Computed values

- Y3Pt7Si4 (C2/m): DFT (r2SCAN) DOS(EF) 0.33 per eV per atom
- Ca₂Rh₅Ge₄ (#69): DFT (r2SCAN) size of the Ge NMR quadrupolar coupling CQ 56.0 MHz, highest Ge NQR frequency 8.89 MHz
- ZrNi₄Zn₈ (#139): DFT (r2SCAN) ΔEf -0.27 eV/atom
- ordered Sr₂.₅Ca₀.₅Sb₂ (#12): r2SCAN+rVV10 electron effective mass along a 0.38 m0, effective mass of electrons along the crystallographic b axis 0.51 m0, me* (⊥ ab) 0.96 m0